## InGaZnO₄ with an amorphous structure, Ga atom (bonded to 5 O; 2.92 Å from the defect) at interstitial H (charge -1; as a hydroxyl; nearest metals Ga at 2.4 Å, Zn at 2.7 Å, In at 2.7 Å, Ga at 2.9 Å and Ga at 3.0 Å)
LAK on r2SCAN geometries results
remark: such values missed their lab check; a learned potential made the glass; metals trap two of the electrons, and in HSE06 such forms are almost never as stable as charge +1; includes a lasting rearrangement of the glass
⁷¹Ga quadrupolar coupling constant C_Q: 14.3 MHz

## short-circuited Pt(001)/PbTiO₃(001)/Pt(001) capacitor with a tetragonal P4mm film, 17 cation planes thick, ending in PbO, at -3% biaxial strain, fcc Pt strained to fit the film, abrupt single-domain model, at the interface that the polarization points away from
r2SCAN+rVV10 results
remark: not checked against measurements
number of contacts per unit area between film O and electrode Pt atoms: 7.1 per nm²
shortest contact distance between film O and electrode Pt atoms: 1.96 Å
mean contact distance d(O_film–Pt_electrode): 1.96 Å
number of contacts per unit area between film Pb and electrode Pt atoms: 7.1 per nm²
shortest contact distance between film Pb and electrode Pt atoms: 2.85 Å
mean contact distance d(Pb_film–Pt_electrode): 2.85 Å

## NH₂/H-terminated AlN(10-10) (one NH₂ on each surface Al, one H on each surface N), band of the symmetric N-H stretch of weakly hydrogen-bonded NH2 bonded to Al (2 modes per cell) at the reacting site before the step N-H* + SiMe3(NMe2) → N-SiMe3* + HNMe2, 0.9 nm² cell
DFT (PBEsol) results
average bond length for the stretching mode: 1.029 Å

## Cu(111) with a single adatom, reaction Cu(Me2amd)* → Cu(Me2amd)(g) (Me2amd = N,N'-dimethylacetamidinate) at the added Cu atom (originally bonded to 3 Cu), 1.37 nm² cell
rev-vdW-DF2//r2SCAN+rVV10 results
remark: not checked against measurements
energy change on desorption of the etch product: 2.96 eV

## silicon-rich hydrogenated amorphous silicon nitride (SiN:H) with 13% H (modelled as Si52N56H16), reaction Si-N + NH3 → Si-NH2 + H-N of one molecule with one Si-N bond, at one 1.75 Å bond picked for a low transition state, with the attacked Si bonded to 3 N and 1 Si, and the leaving N to 1 H and 2 Si at angles of 109° and 123° to the bond, in the product
r2SCAN+rVV10 results
remark: the glass is a bond-switching model; the attacked bond doesn't fully break
net Bader charge of the silicon atom under attack: 2.64 e
atoms-in-molecules (AIM) net charge of the leaving nitrogen: -1.67 e
atoms-in-molecules (AIM) net charge of the molecule's nitrogen: -1.58 e
partial charge (Bader) on the transferred H: 0.44 e

## *HCOOH + *F → *HCOO + *HF on W(110)
rev-vdW-DF2 results
transition-state O–H bond length for the bond being broken: 1.20 Å
H–F distance in the transition state, forming bond: 1.19 Å
abs(ν_imag) at the TS, rigid slab: 502 cm-1
total net Bader charge of the adsorbed species in the TS geometry: -1.70 e
ΔE_ZPE‡ for the forward reaction: -0.13 eV

## gaseous WH2F3⁻, singlet, anion of: trifluorodihydridotungsten
ωB97M-V//ωB97X-D3(BJ) results
remark: a ground state's spin is unsure; spin-contaminated
relative electronic energy of the triplet (singlet = 0): 0.08 eV

## reaction Ta(N(CH3)2)2* + H* → Ta(N(CH3)2)* + HN(CH3)2* on Al-terminated Al3Ta(110)
RPBE//rev-vdW-DF2 results
remark: the saddle is only one stage's, and another may be higher; DFT didn't follow the whole path
activation energy relative to the separately adsorbed reactants: 0.77 eV

## clean (001) surface of C54-type TiSi₂, MoO2Cl2 adsorbed on a full inhibitor layer of acetic acid (bound by AcOH → C2H3O2* + H*; 3.2 per nm²), less one molecule per cell,, 1.57 nm² cell, gas at 10 Pa
transition-state theory on optB88-vdW//r2SCAN+rVV10 results
remark: not checked against measurements; its electronic state is in doubt; the slab has a lower form; with estimated vibrations
log10 of the equilibrium fractional coverage by the intact molecule at 400 °C, ignoring reactions: 0.0

## an adlayer of NO on Si-terminated Mo5Si3(110), 1.01 nm² cell
r2SCAN+rVV10//rev-vdW-DF2 results
remark: not checked against measurements
ΔE_ads per adsorbate (mean, 1.0 nm^-2, negative = exothermic): -2.88 eV
ΔE_ads per adsorbate (mean, 4.0 nm^-2, negative = exothermic): -2.46 eV
ΔE_ads per adsorbate (mean, 5.0 nm^-2, negative = exothermic): -2.31 eV
ΔE_ads per adsorbate (mean, 6.0 nm^-2, negative = exothermic): -2.23 eV

## trilayer with MoSe₂ as the bottom and middle layers, WSe₂ as the top layer and AbA BaB AcA stacking order, sites lettered from the bottom, anions in capitals, strained to a common lattice
DFT-LDA results
remark: not checked against measurements
lattice parameter: 3.247 Å
electrostatic potential jump from the vacuum below to the vacuum above: -21.8 mV
perpendicular 2D polarization P_⊥ (positive from bottom to top): -0.193 pC/m

## the aqueous equilibrium [Ni(OH)2(H2O)4] ⇌ [Ni(OH)3(H2O)3]⁻ + H⁺
ωB97M-V/C-PCM//B3LYP-D4 with no outer waters and a literature proton hydration energy results
remark: the same calculation in ωB97M-V/SMD missed its lab check
−log₁₀ K_a (T = 25 °C): 15.5

## In-Ga-Zn oxide (amorphous, 1:1:2 metal atomic ratio), In atom (bonded to 4 O at 2.05 to 2.11 Å), defect-free, quenched sample 3
LAK on r2SCAN geometries results
remark: such values missed their lab check, which had only other elements; a learned potential made the glass
¹¹⁵In NMR quadrupolar coupling parameter C_Q: -148 MHz

## polar orthorhombic (Pca21) HfO₂ with Ce on 9.38% of the cation sites, stress-free, one quasi-random Hf29Ce3O64 cell, uniform polarization reversal with the polar and spacer layers swapping roles
DFT (PBEsol) results
remark: not checked against measurements
energy offset of the reversed-polarization state from the starting state, without dopant migration: -0.1 meV per formula unit
spontaneous polarisation along c, taken as half the switched charge: 50.0 μC/cm²

## polar orthorhombic (Pca21) ZrO2 with Be on 9.38% of the cation sites and compensating vacancies on 4.69% of the O sites, stress-free, one quasi-random Zr29Be3O61 cell, single domain, axis 1 the long one and 3 along the polarization as counted from fluorite
r2SCAN+rVV10 results
remark: not checked against measurements; a more distorted form of the stress-free polar phase is lower
elastic tensor component C44: 65 GPa
elastic tensor component C55: 65 GPa
elastic tensor component C66: 83 GPa

## MoF₆ adsorbate on hydroxylated rutile SnO₂(110) with surface densities of 4.7 nm⁻² terminal OH and 4.7 nm⁻² bridging OH, coverage 0.78 per nm², intact
r2SCAN+rVV10 results
remark: not checked against measurements; depends on the slab's thickness
ΔE_ads (negative means binding): -0.63 eV

## the reaction CHNH* → CNH* + H* on Co/Si-terminated CoSi(100)
r2SCAN+rVV10//rev-vdW-DF2 results
remark: not checked against measurements; the slab's lower magnetic state isn't used
ΔE_r (each adsorbed species calculated separately): 0.29 eV

## Ni substituting for Si at the coincidence interface of Pnma NiSi(010) with two sheets of graphene, one antisite atom per 1.13 nm², matched at 4:21 surface cells, rotated by 12.6°, graphene strained by 2.4% and 1%
RPBE+D4 results
remark: the same calculation in r2SCAN missed its lab check; an idealized interface, with no sites tried inside the graphene
Rice–Wang cohesion change ΔW_sep per antisite atom on the NiSi fracture surface (negative means embrittling, positive means strengthening): 0.03 eV

## 3-hexyne adsorbed on amorphous Al2O3 with 7.2 OH per nm², coverage 0.45 per nm², intact
r2SCAN+rVV10 results
remark: one small patch, and a learned potential made the glass; the surface is metastable, as it has a lower form; a bond of the surface opens
adsorbate net charge from Bader analysis: 0.03 e
change in vacuum level on adsorption: -0.52 eV

## wurtzite GaN co-doped with Li (2.08% of cation sites) and Si (4.17% of cation sites), stress-free, one quasi-random Ga45Si2LiN48 cell
r2SCAN+rVV10 results
mean Born effective charge of Ga, ⊥ c: 2.64 e
mean BEC of Ga along c: 2.77 e
mean Born effective charge of Si, ⊥ c: 3.12 e
mean BEC of Si along c: 3.24 e
mean Born effective charge of Li, ⊥ c: 0.93 e
mean BEC of Li along c: 1.00 e

## tetragonal (P42/nmc) ZrO2 with Lu on 6.25% of the cation sites and compensating vacancies on 1.56% of the O sites, clamped to the polar phase's (111) plane at +2% biaxial strain, in its own lowest orientation, one quasi-random Zr30Lu2O63 cell
r2SCAN+rVV10 results
remark: the tetragonal cell is distorted, and is tetragonal only on average
mean Born effective charge on Lu atoms: 3.95 e
mean Born effective charge on Zr atoms: 5.35 e
mean Born effective charge on O atoms: -2.67 e

## amorphous In-Ga oxide (In:Ga = 1:1), O atom (neighbours Ga at 1.84 Å (which has 4 O), In at 2.08 Å (6 O), In at 2.10 Å (5 O); 2.47 Å from the defect) at an O vacancy (charge 0; the missing O was bonded to 3 In and 1 Ga; nearest metals Ga at 1.7 Å, In at 2.0 Å, In at 2.5 Å, In at 2.7 Å and In at 3.2 Å)
HSE06 on r2SCAN geometries results
remark: such values missed their lab check; a learned potential made the glass; it may ionize in a larger cell
¹⁷O quadrupole coupling constant (C_Q): 5.52 MHz
η_Q: 0.21

## gaseous Ru(NH2)⁺, quintet, cation of: amidoruthenium
PBE0-D3(BJ)//ωB97X-D3(BJ) results
relative electronic energy of the triplet (quintet = 0): 0.39 eV

## wurtzite Al0.75Sc0.25N with Zr on 6.25% of the cation sites and compensating vacancies on 2.08% of the cation sites, stress-free, one quasi-random Al32Sc12Zr3N48 cell
DFT-LDA results
remark: the same calculation in HSE06 missed its lab check
calculated E_g (counting any defect levels): 2.4 eV